DFT results

* cubic Ba2CoTcO6 [Fm-3m, no. 225]: r2SCAN+U average volume per atom 13 Å³ per atom
* orthorhombic MnAs8Te [Cmc21, no. 36]: DFT (r2SCAN) density 5.08 g/cm^3, atomization energy per atom 2.94 eV atom⁻¹
* trigonal Cs2CoVCl6 [P-3m1, no. 164]: r2SCAN+U+rVV10 magnetic moment 0.0 Bohr magnetons per atom
* cubic K2CoMnF6 [Fm-3m, no. 225]: r2SCAN+U density 3.62 g/cm^3, energy relative to competing phases -1 meV per atom
* rhombohedral Tm3Ni7B2 [R-3m, no. 166]: DFT-PBE density 9.94 g/cm^3, energy relative to competing phases 10 meV per atom, D(EF) 0.62 per eV per atom
* monoclinic CuScMo2O8 [C2/m, no. 12]: DFT (r2SCAN) density 2.51 g/cm^3, energy relative to competing phases 48 meV per atom, atomization energy per atom 5.73 eV atom⁻¹
* SrCuO2Br [Cmcm]: r2SCAN+rVV10 average volume per atom 19 Å³ per atom
* tetragonal YThFe4Ge2Si2 [P4/mmm, no. 123]: DFT (r2SCAN) (remark: the magnetic order is undecided) magnetic moment 0.0 Bohr magnetons per atom